r2SCAN predicts that Pd2AuAl [P4/nmm, No. 129] has a G of 45 GPa and an E-modulus of 123 GPa.
r2SCAN gives Pd2SbAs2P [Pca2_1, No. 29] a G of 49 GPa and an E-modulus of 127 GPa.
r2SCAN predicts that Hf(CO3)2 [P2_1/c, No. 14] has a G of 20 GPa and an E-modulus of 44 GPa.
r2SCAN gives Ti2TaMoC4 [P6_3/mmc, No. 194] a G of 205 GPa and an E-modulus of 502 GPa.
r2SCAN gives Zn9Ge8Ta2O30 [R3, No. 146] a G of 60 GPa and an E-modulus of 163 GPa.
r2SCAN predicts that Sc4Pd3Si [Im-3m, No. 229] has a G of 38 GPa and an E-modulus of 102 GPa.
r2SCAN gives Sc4N3H3 [P-3m1, No. 164] a G of 93 GPa and an E-modulus of 228 GPa.
r2SCAN gives TaNbC [P-3m1] a G of 129 GPa and an E-modulus of 331 GPa.
r²SCAN+rVV10 predicts that Na2Ir(OH)6 [P-1] has a G of 23 GPa and an E-modulus of 58 GPa.
r2SCAN gives CaScMg7Sn [Cmcm, No. 63] a G of 24 GPa and an E-modulus of 61 GPa.
r2SCAN gives Ni3SnGe2 [P6/mmm] a G of 60 GPa and an E-modulus of 158 GPa.
r2SCAN gives NaTa7Nb2W4Se2 [P4/mmm, No. 123] a G of 49 GPa and an E-modulus of 132 GPa.
r²SCAN+U+rVV10 predicts that Ni2TiRe2TeO14 [R3, No. 146] has a G of 34 GPa and an E-modulus of 84 GPa.
r²SCAN+rVV10 predicts that Ge5Se6 [C2/m, No. 12] has a G of 26 GPa and an E-modulus of 67 GPa.
r²SCAN+rVV10 predicts that Hf2CuSi2PSe [P4/nmm, No. 129] has a G of 77 GPa and an E-modulus of 188 GPa.
r²SCAN+U gives WTeO6 [P2/c] a G of 92 GPa and an E-modulus of 202 GPa.